Calculated properties

## Zr2AlGe (space group Amm2)
r²SCAN results
shear modulus of elasticity: 78 GPa
E-modulus: 193 GPa